First-principles data

Within rev-vdW-DF2, a sheet of AgBiPCl (R3m) (1 layer) (remark: doubtful) is found to have a valence band maximum below the vacuum level of 4.2 eV.